Computed values

Rb4PmAc3O8 (No. 166) by r2SCAN shifted to the HSE06 gap (remark: 4f levels left out) -> energy at which direct absorption first reaches 1 per micrometre 4.55 eV, calculated absorption onset energy minus bandgap 0.26 eV, energy at which direct absorption first reaches 10 per micrometre 5.15 eV, direct-transition absorption coefficient α(589 nm) 0.00 per μm, η_max of an ideal 0.5 μm thick solar cell (direct transitions only) 0.0 %
SrCuMg(PO4)2 (P-1) by r2SCAN shifted to the HSE06 gap -> energy at which direct absorption first reaches 1 per micrometre 4.39 eV, calculated absorption onset energy minus bandgap 0.06 eV, energy at which direct absorption first reaches 10 per micrometre 5.52 eV, direct-transition absorption coefficient α(589 nm) 0.00 per μm, η_max of an ideal 0.5 μm thick solar cell (direct transitions only) 0.0 %
C8H5F6NO4S2 (No. 43) by r2SCAN+rVV10 shifted to the HSE06 gap -> energy at which direct absorption first reaches 1 per micrometre 5.37 eV, calculated absorption onset energy minus bandgap 0.00 eV, energy at which direct absorption first reaches 10 per micrometre 5.37 eV, direct-transition absorption coefficient α(589 nm) 0.00 per μm, η_max of an ideal 0.5 μm thick solar cell (direct transitions only) 0.0 %
RbSmO2 (No. 166) by r2SCAN shifted to the HSE06 gap (remark: 4f levels left out) -> energy at which direct absorption first reaches 1 per micrometre 5.04 eV, calculated absorption onset energy minus bandgap 0.12 eV, energy at which direct absorption first reaches 10 per micrometre 5.40 eV, direct-transition absorption coefficient α(589 nm) 0.00 per μm, η_max of an ideal 0.5 μm thick solar cell (direct transitions only) 0.0 %